When La2Nb2O5Se2 (I4/mmm) is calculated with r2SCAN, the CIE L* is 42, the colour parameter a* is -3, the yellowness (b*) is -12 and the C* (CIELAB color) is 12.